DFT results

rhombohedral Sc2Cs2SO3 (R-3m, rhombohedral) by LDA (remark: without LO-TO splitting) -> highest optical phonon frequency at Γ 890 cm-1